{"compound": "Cu₂RhSc", "space_group": "P4/mmm, No. 123", "system": "point defect Mn_{Rh}, 1/8 substitution", "method": "PET-OMat-S (machine-learned potential)", "substitution energy E_sub [eV]": 1.96}
{"compound": "wurtzite CdS", "space_group": "P6₃mc, No. 186", "system": "point defect Mo_{Cd}, 1/18 substitution", "method": "DFT (PBEsol)", "remark": "doubtful: the moment doesn't fit the electron count, so bands are partly filled on this k-mesh", "net spin magnetic moment per cell [μB]": 1, "largest local spin magnetic moment μ_spin [μB]": 0.520}
{"compound": "SiC", "space_group": "Cm, No. 8", "system": "(010) slab, t_film = 7.4 Å", "method": "WC", "remark": "doubtful", "work function [eV]": 4.91, "lab value": "SiC (phase not stated): work function 3.5 eV (apparent (Richardson) work function, thermionic emission)"}
{"compound": "Hf3Sb", "space_group": "I-4", "system": "(100) surface, 11.1 Å film", "method": "DFT (PBEsol)", "surface energy per unit area [J m⁻²]": 1.82}
{"compound": "SnGe₇S₂Se₄Te₂", "space_group": "I4mm, No. 107", "method": "hybrid DFT (HSE06)", "remark": "doubtful: it includes the strain energy of another functional's geometry", "ΔE_mix vs. P4mm Sn₄SSe₂Te and P4mm Ge₄SSe₂Te [meV per atom]": -2.294}
{"compound": "Zn₄HgS₃Se₂", "space_group": "Imm2, No. 44", "system": "(100) slab, t_film = 7.9 Å", "method": "DFT (LDA)", "calculated band gap [eV]": 1.53}
{"compound": "VSrP₂O₈", "space_group": "C2/m, No. 12", "system": "point defect Se_{O} (site 2 of 3), 1/24 substitution", "method": "LDA+U", "net spin magnetic moment per cell [μB]": 3, "largest local spin magnetic moment μ_spin [μB]": 1.015}
{"compound": "V₂Mg₂O₇", "space_group": "C2/m, No. 12", "method": "r²SCAN+D3(BJ)", "hole effective mass (harmonic mean over directions) [m_e]": 2.212}
{"compound": "CuBa₂LiP₂", "space_group": "P6̄m2, No. 187", "system": "(112̄0) slab, t_film = 8.6 Å", "method": "HISS", "calculated minimum direct band gap [eV]": 1.653}
{"compound": "Y₂O₂Cl₅", "space_group": "Cmmm, No. 65", "method": "MACE-MPA-0 (machine-learned potential)", "ΔE_f [eV atom⁻¹]": -1.79}
{"compound": "La3NTeSe", "space_group": "P21/m", "system": "(010) surface, 4.2 Å film", "method": "optB88-vdW", "remark": "doubtful: it includes the strain energy of another functional's geometry", "surface energy per unit area [J m⁻²]": 0.82}
{"compound": "InGaSe3", "space_group": "P21/m", "system": "sheet, 1 layer", "method": "HSE06+D3(BJ)", "remark": "doubtful", "CBM depth below vacuum [eV]": 4.40}
{"compound": "Zr2IrPtSi2", "space_group": "Pmn21", "system": "(010) surface, 13.1 Å film", "method": "HSEsol", "mean density of states in a window of roughly ±0.2 eV centred on E_F [states/eV per atom]": 0.426}
{"compound": "SrYAgSe3", "space_group": "P21/m", "system": "(100) surface, 8.0 Å film", "method": "hybrid DFT (HSE06)", "calculated band gap [eV]": 2.20}
{"compound": "InMoNb₁₄", "space_group": "P4/mmm, No. 123", "system": "neutral point defect V_{Nb} (site 1 of 5), 32-atom supercell", "method": "DFT (PBEsol)", "mean density of states in a window of roughly ±0.4 eV centred on E_F [states/eV per atom]": 1.085}
{"compound": "PdSe", "space_group": "P4₂/m, No. 84", "system": "point defect Y_{Pd} (site 1 of 3), 1/16 substitution", "method": "DFT (r2SCAN)", "substitution energy E_sub [eV]": -3.46}